DFT results

Task: estimate the DFT-r2SCAN result for WMnPd6 (P4/mmm).
Answer: colour parameter L* 84, CIE 1976 a* coordinate 0.00, CIELAB b* 1 and chroma in the CIE L*a*b* colour space 1

Q: What does DFT-r2SCAN give for CoTi6Te2 (P-62m)?
A: The colour parameter L* is 76, the CIE 1976 a* coordinate is 5, the CIELAB b* is -2 and the chroma in the CIE L*a*b* colour space is 5.

Task: estimate the DFT-r2SCAN result for AlInCu2Pd2Hf2 (P-4m2).
Answer: colour parameter L* 72, CIE 1976 a* coordinate 7, CIELAB b* 11 and chroma in the CIE L*a*b* colour space 13

Q: What does DFT-r2SCAN give for AuMg2Y (Cmcm)?
A: The colour parameter L* is 86, the CIE 1976 a* coordinate is 1, the CIELAB b* is 0.00 and the chroma in the CIE L*a*b* colour space is 1.